Computed values

MgAsS<sub>3</sub> (space group C2/m), at 300 K by r2SCAN+rVV10 -> median mean free path of heat-carrying phonons 64 nm, κ-weighted median phonon speed 2.9 km/s, median heat-carrier lifetime 18 ps
La15GdO24 (space group C2) by r2SCAN and HSE06 (remark: signs depend on the cell's orientation) -> piezoelectric matrix element d<sub>34</sub> (strain-charge form) -0.7 pC/N, piezoelectric matrix element d<sub>36</sub> (strain-charge form) 0.0 pC/N